DFT results

- rutile TiO2, pair made of an Al-for-Ti substitution and the O vacancy (AlTi–VO), charge +2, spin 1/2, about C1 symmetry, nucleus: O with 2 Ti at 1.89 to 2.07 Å and 1 Al at 1.90 Å, 2.57 Å from the atom with the most spin: HSE06 integrated p spin density inside the atomic PAW sphere 0.034 electrons